Computed values

At the DFT-r2SCAN level, ZnAlON (space group No. 26) shows a density of 4.61 g/cm³, an energy above competing phases of -10 meV/atom and a cohesive energy of 4.87 eV/atom.